Crystal, Symmetry, Theory, Result
NiRhSn2, Pnnm, r²SCAN, number of 3d electrons per nickel atom in filled states 8.9; occupied Ni 3d band center relative to the Fermi level -1.77 eV; number of 4d electrons per rhodium atom in filled states 8.5; occupied Rh 4d band center relative to the Fermi level -2.62 eV; number of 5s electrons per tin atom in filled states 1.5; occupied Sn 5s band center relative to the Fermi level -7.48 eV
Ca3Cu2Zn2P4, P-3m1, r²SCAN, number of 3d electrons per copper atom in filled states 9.8; occupied Cu 3d band centre relative to the VBM -3.73 eV; number of 3d electrons per zinc atom in filled states 10; occupied Zn 3d band centre relative to the VBM -8.25 eV; number of 3p electrons per phosphorus atom in filled states 4.8; occupied P 3p band centre relative to the VBM -3.68 eV